Crystal  Symmetry  System  Functional  Remark  Result
a-InGaZnO (In:Ga:Zn = 2:2:1)  -  O atom (of a hydroxyl; neighbours In at 2.16 Å (which has 5 O), In at 2.24 Å (6 O), In at 2.30 Å (6 O); H at 1.020 Å; 1.02 Å from the defect) at interstitial H (charge +1; as a hydroxyl; nearest metals In at 2.3 Å, In at 2.6 Å, In at 2.7 Å, In at 2.7 Å and Ga at 3.0 Å)  r2SCAN  not checked against measurements; a learned potential made the glass; includes a lasting rearrangement of the glass; without the cell's charged background, about 0.2 eV higher per unit of positive charge; with the core hole its sign may differ  initial-state O 1s core-level shift (CLS) from the mean O binding energy in the defect-free film 0.96 eV; initial-state O 1s core-level shift (CLS) from the same atom's binding energy in the pristine structure 1.24 eV
interstitial H in a stack of amorphous SiO2 between TiN(001) electrodes with 1.7 more O per nm²  -  3.2 Å inside the electrode from interface 1, 8.6×10¹³ per cm²  r2SCAN  one site in one model; only its sign was checked against measurements  electron barrier shift (positive for an increase in effective work function) 0.00 eV
bare Mo(110)  -  Cl atom (bonded to 3 Mo of the surface; one of 4 alike) of reacted WCl5 (split into ClW (on Mo) and 4 × Cl (on Mo)), coverage 0.89 per nm²  RPBE ΔSCF on r²SCAN+rVV10 geometries  its lab check passed, but had no case like this; other products may be lower  Cl 2p3/2 BE (vs. EF, one-point calibration to experiment) 199.40 eV
RhSn2  Cmce  r2SCAN structure, axes b < c < a  r²SCAN + Boltzmann transport with a constant mean free path  not checked against measurements  Δρ⊥/ρ0 (orbital, averaged over three axes, Bλ = 100 T·nm) 4.0 %; Δρ⊥/ρ0 (orbital, averaged over three axes, Bλ = 1000 T·nm) 110 %; orbital Δρ∥/ρ0 averaged over three axes at Bℓ = 100 T·nm 2.1 %; orbital Δρ∥/ρ0 averaged over three axes at Bℓ = 1000 T·nm 28 %
the reaction N2H4* + Cl* → NH2NH* + HCl* on Rh(211)  -  -  rev-vdW-DF2  freeing the products takes more than this barrier; a reactant or product has no intact minimum  length of the breaking N-H bond in the transition state 2.39 Å; hydrogen-chlorine distance in the activated complex (bond being formed) 1.31 Å; imaginary frequency of the transition state (magnitude, rigid slab) 234 cm^-1; net QTAIM charge on the adsorbate in the transition state -0.13 e; ZPVE correction to the forward barrier height -0.17 eV
Ru(0001)-(2×2) with 0.25 ML of O in hcp sites  -  surface Ru atom (bonded to 9 Ru, and to Cl of the adsorbate; 1.2 Å below the adsorbate-free surface's top heavy atom; one of 2 alike) beside intact adsorbed ZrCl4, coverage 0.99 per nm²  r²SCAN+rVV10  -  Ru-Ru bond length (min) 2.59 Å; longest Ru–Ru bond length 2.73 Å; r(Ru_surf–Cl_ads) 2.48 Å
one Pd atom on free-standing pristine monolayer 1H-MoTe2  -  -  HSE06+rVV10 on r²SCAN+rVV10 geometries  not checked against measurements  activation energy for penetration of the sheet from the site where it lands 1.05 eV
bare C54-TiSi2(001)  -  surface Ti atom (bonded to 2 H and 8 Si; level with the adsorbate-free surface's top heavy atom) beside intact adsorbed H2, coverage 0.64 per nm²  PBEsol ΔSCF on r²SCAN+rVV10 geometries  its lab check passed, but had no case like this; the thin slab distorts; the surface is metastable, as it has a lower form  Ti 2p3/2 relative binding energy (substrate line set to zero) 0.35 eV
gaseous TeO⁺  -  doublet, cation of: tellurium monoxide  ωB97X-D3(BJ)  -  ZPVE 0.062 eV; vibrational wavenumber in the harmonic approximation 1005 cm^-1
a-InGaZnO (In:Ga:Zn = 4:2:3)  -  In atom (neighbours O at 2.12, 2.14, 2.21, 2.28 and 2.37 Å; H at 1.82 Å; nearest metal Zn at 3.06 Å; 1.82 Å from the defect) at interstitial H (charge -1; as H on metal; nearest metals In at 1.8 Å, In at 2.0 Å, Ga at 2.1 Å, In at 2.6 Å and In at 3.5 Å)  LAK ΔSCF on r²SCAN geometries  not checked against measurements; a learned potential made the glass; usually not the lowest form at this charge; without the cell's charged background, about 0.2 eV higher per unit of positive charge  In 3d core-level binding energy shift relative to the In average in the defect-free film -0.24 eV
hydroxylated (101) surface of α-cristobalite SiO2, 4.9 OH nm⁻², all single silanols  -  reaction O-Hf(OMe)3* + H2O → O-Hf(OH)(OMe)2* + MeOH (co-reactant's ligand exchange; following O-H* + Hf(OMe)4 → O-Hf(OMe)3* + MeOH; the grafted Hf is bonded to one O and one OH of the surface), 1.63 nm² cell  transition-state theory on RPBE//r²SCAN+rVV10  r2SCAN+rVV10 missed its lab check on barriers; the products lie above the transition state  log₁₀ of the first-order rate constant for reaction from the adsorbed state, in s⁻¹, at 100 °C 8.3; log₁₀ of the first-order rate constant for reaction from the adsorbed state, in s⁻¹, at 200 °C 9.2; log₁₀ of the first-order rate constant for reaction from the adsorbed state, in s⁻¹, at 300 °C 9.7; log₁₀ of the first-order rate constant for reaction from the adsorbed state, in s⁻¹, at 400 °C 10.1
β-Si3N4(0001) with a NH2 coverage of 6.0 nm⁻² and a NH coverage of 6.0 nm⁻²  -  etch step (*N)2(*NH)Si(NH2) + HF(g) → (*N)2(*NH)SiF + NH3(g) (HF replacing NH2, with a neighbouring group of the surface as the proton's relay), 1.50 nm² cell  ωB97M-V//r²SCAN+rVV10 with a CCSD(T) cluster correction  r2SCAN+rVV10 missed its lab check on barriers; a higher saddle may lie on the way; the saddle covers only a later part of the step  E(TS) − E(adsorbed state) 1.67 eV; energy of the transition state relative to the isolated reactants 1.04 eV
clean (001) surface of monoclinic WO3  -  ordered monolayer of the amine C10H6F17N (R-NH2 → RNH2*, R = 1H,1H,2H,2H-perfluorodecyl)  r²SCAN+rVV10 on rev-vdW-DF2 geometries  this kind of calculation missed its lab check  grafting density that minimizes the energy per molecule (candidates 1.84 and 3.69) 1.84 molecules/nm²
wurtzite AlN doped with Si (6.25% of cation sites), charge-compensated by cation vacancies (2.08% of cation sites)  -  (0001) film at +1% biaxial strain, one quasi-random Al44Si3N48 cell, single domain  PBEsol  not checked against measurements  piezoelectric tensor component e33 1.80 C m⁻²; piezoelectric tensor component e31 -0.57 C m⁻²; piezoelectric tensor component e15 -0.28 C m⁻²; effective e31 of a clamped film -1.15 C m⁻²
InGaZnO4  P2/m  fluorine substitutional on oxygen complexed with a lithium substitutional on zinc, Ga and Zn ordered in rows, charge +1, spin 1/2, on the O site with 3 In and 1 Zn at a mean 2.12 Å, about Cs symmetry, nucleus: O with 2 Ga at 1.91 to 2.09 Å and 2 Zn at 1.98 to 2.02 Å, 2.69 Å from the atom with the most spin, mean of 2 alike  r²SCAN on HSE06 geometries  -  nuclear quadrupole coupling constant of ¹⁷O -2.12 MHz; Voronoi spin population of the atom 0.041 electrons
hydroxyl-covered monoclinic HfO2(001) with a bridging OH density of 7.6 × 10¹⁴ cm⁻²  -  surface Hf atom (bonded to 6 O, and to N of the adsorbate; 0.9 Å below the adsorbate-free surface's top heavy atom) beside the adsorbed product of the step O-H* + Hf(NEtMe)4 → O-Hf(NEtMe)3* + HNEtMe, coverage 0.95 per nm²  PBEsol ΔSCF on r²SCAN+rVV10 geometries  its lab check passed, but had no case like this; the product may have lower forms; less sure for a transition metal in a compound  Hf 4f7/2 relative binding energy (substrate line set to zero) -0.04 eV
the gas-phase insertion MoH2Cp2 + SiF2 → MoH(SiHF2)Cp2  -  -  ωB97X-D3(BJ)  -  transition-state entropy at 298 K and 1 bar (relative to the separated reactants, singlet path) -165.1 J/(mol K); zero-point contribution to the transition-state enthalpy (relative to the separated reactants, singlet path) 1.1 kJ/mol
reaction N(CH3)2* + NH3* → HN(CH3)2* + NH2* on Mo/N-terminated β-Mo2N(001)  -  -  rev-vdW-DF2  this method missed its lab check; the program warned about an electronic state  energy barrier measured from the isolated adsorbed reactants 0.15 eV
amorphous In-Ga-Zn oxide (In:Ga:Zn = 3:1:1)  -  O atom (bonded to 4 In; 3.87 Å from the defect) at an O vacancy (charge 0; the missing O was bonded to 2 In, 1 Ga and 1 Zn; nearest metals In at 1.4 Å, Ga at 1.7 Å, Zn at 2.5 Å, In at 2.5 Å and In at 3.7 Å)  HSE06 on r²SCAN geometries  such values missed their lab check; a learned potential made the glass  ¹⁷O C_Q 2.07 MHz
the reaction CH2NH* → CHNH* + H* on Hf/N-terminated HfN(100)  -  -  rev-vdW-DF2  not checked against measurements; the program warned about an electronic state  surface reaction energy ΔE, each adsorbate in its own cell 0.15 eV
reaction CoCl2(NH2)(g) + e⁻ → CoCl2⁻(g) + NH2⁺(g) + e⁻  -  -  B2GP-PLYP-D3(BJ)//ωB97X-D3(BJ)  not checked against measurements; an electronic state is unsure; spin-contaminated  thermochemical threshold at 0 K 9.40 eV
amorphous In-Ga-O with In:Ga = 2:1  -  nearest metal to an H on metal at interstitial H (charge -1)  r²SCAN ΔSCF  not checked against measurements; a learned potential made the glass; without the cell's charged background, about 0.2 eV higher per unit of positive charge; some sites include a lasting rearrangement of the glass; most sites probably have a lower form  In 3d binding energy minus its mean value in the defect-free film (averaged over 6 In sites) -0.11 eV; In 3d binding energy minus its mean value in the defect-free film (minimum over 6 In sites) -0.68 eV; Eb(In 3d, highest of 6 In sites) − Eb(In 3d, defect-free film mean) 0.46 eV
WSi2 grown by thermal ALD on Si-terminated tetragonal WSi2(112) with sequential doses of W((CH3)3CN)2(N(CH3)2)2 and then SiH4  -  doses: 10 Pa for 2 s then 100 Pa for 10 s, with 5 s purges  a mean-field microkinetic model on r²SCAN+rVV10//rev-vdW-DF2 (worse than guessing on published processes)  this model missed its lab check; growth from the precursor alone may be false; the model has no sink for the precursor's carbon, so any that stays limits growth; saturation is unsure, as dense layers rebuild the surface; no growth of WSi2, with solid Si3N4 favoured; that may be false, as this functional puts deposition too far uphill; not yet steady  net Si atom uptake per ALD cycle at 200 °C 0.00 atoms/nm²; net W atom uptake per ALD cycle at 200 °C 0.00 atoms/nm²; net Si atom uptake per ALD cycle at 300 °C 0.024 atoms/nm²; net W atom uptake per ALD cycle at 300 °C 0.012 atoms/nm²
antipolar Pbca Hf0.5Zr0.5O2 (100) slab in vacuum (6 cation layers)  -  indexed on a 10.0 × 5.2 × 5.1 Å cell, Hf and Zr in alternate planes, at +1.5% biaxial strain, bare  PBEsol on r²SCAN+rVV10 geometries  not checked against measurements  surface formation energy (mean of both faces, relative to the equally strained crystal) 1.73 J m⁻²; ΔE vs. unstrained bulk m-phase (P21/c) 555.6 meV per cation; E_bulk(parent crystal, same strain) − E_bulk(monoclinic P21/c, unstrained) 62.7 meV per cation; size of the vacuum-level shift from one face to the other 0.00 eV
brookite-type TiO2 with 2 Y on the Ti sublattice and 1 vacancy on the O sublattice per 16 formula units  -  lowest arrangement found, stress-free  LDA  the same calculation in r2SCAN+rVV10 missed its lab check; the rutile cell is partly reconstructed; the rutile cell can't hold a distortion that may lower it; the brookite cell is partly reconstructed; these methods wrongly put other TiO2 phases below rutile; the brookite cell's phonons weren't tested  E_rel (rutile reference) -34.3 meV per formula unit
the gas-phase reaction Mo(NtBu)2(OiPr)2 → Mo(NtBu)2H(OiPr) + Me2CO  -  -  r²SCAN-D4//PBE0-D3(BJ)  not checked against measurements  ΔH(298 K) of reaction 147.2 kJ mol⁻¹
gaseous Al2Me6⁺  -  doublet, cation of: trimethylaluminium dimer  ωB97X-D3(BJ)  -  ZPVE 5.869 eV
gas-phase bond fission of TeH(NCO) yielding Te(NCO) + H  -  -  ωB97M-V//ωB97X-D3(BJ)  not checked against measurements  bond dissociation energy at 0 K 2.54 eV
rutile TiO2 supercell (8 formula units) containing 1 oxygen vacancy and 2 Y substituting for Ti  -  lowest arrangement found, (101) film clamped to the lattice of RuO2, space group P1, the ideal rutile cell's axes  PBEsol on r²SCAN+rVV10 geometries  this method missed its lab check; the rutile cell is partly reconstructed  clamped-ion permittivity ε∞,a 5.72; ε∞ along b 5.65; optical permittivity ε∞ along c 6.06
AlN(10-10), with one F on each top Al and one H on each top N  -  etch step *NH + HF(g) → F (on 1 Al) + *NH-H (HF splitting its H-F bond), 0.93 nm² cell  r²SCAN+rVV10  the product has a lower form; charges from the smooth valence density  total Bader charge of the gas-derived atoms in the adsorbed product state -0.31 e
gas-phase dissociative ionization e⁻ + PMe2(iPr) → PMe2⁺ + iPr + 2 e⁻  -  -  CCSD(T)//ωB97X-D3(BJ)  not checked against measurements  thermochemical threshold at 0 K 10.90 eV
the gas-phase dissociative electron attachment e⁻ + Hf(NCO)4 → Hf(NCO)3⁻ + NCO  -  -  B2GP-PLYP-D3(BJ)//ωB97X-D3(BJ)  not checked against measurements  thermochemical threshold at 0 K 4.27 eV